Calculated properties

GB diffusion of Re in the Σ5 (210)[001] symmetric tilt GB of fcc Ir | RPBE (remark: the same calculation in r2SCAN missed its lab check; not relaxed in its magnetic state) | activation energy difference relative to bulk diffusion, along the easiest direction: -1.78 eV | activation energy in the easiest direction minus the bulk value, plus the segregation energy: -1.84 eV
180° domain wall on (100) in tetragonal BaTiO3 containing an O vacancy, with a and b clamped to SrTiO3, charge +2, defect at (0.5, 0.5, 0) of the non-polar parent's cell, one defect per 65 Å² of wall, wall moving held flat | PBEsol on r²SCAN+rVV10 geometries (remark: not checked against measurements) | intrinsic domain-wall motion barrier (no defect) for the same wall area: 0.307 eV
Rh(C2H5)(PF3)2* → Rh(C2H4)(PF3)2* + H* on Al/Rh-terminated RhAl(110) | harmonic transition-state theory on rev-vdW-DF2 (remark: this method missed its lab check on barriers) | log10 k_fwd (s⁻¹) at 200 °C: 6.2 | log10 k_fwd (s⁻¹) at 300 °C: 7.4 | log10 k_fwd (s⁻¹) at 400 °C: 8.2 | log10 of the site-normalized backward rate constant in s⁻¹ at unit coverages, 300 °C: 3.5
α-cristobalite SiO2(101) with 4.9 single silanols per nm², Hf atom (in C9H24HfN3O3; bonded to 3 N, and to 2 O of the surface) of the adsorbed product of the step O-Hf(NEtMe)3* + O3 → O-Hf(NEtMe)2(NMeCHMe-OOOH)* (earlier: Hf(NEtMe)4 binds at O-H and loses NEtMe as HNEtMe), coverage 0.61 per nm² | r²SCAN on r²SCAN+rVV10 geometries (remark: the product may have lower forms) | ground-state Bader charge of Hf: 2.44 e | Bader atomic charge q(Hf) in the core-hole final state, hole charge counted: 2.47 e | number of electrons gained by the adsorbate on core-hole formation from Bader analysis, which overestimates the charge transfer: 0.20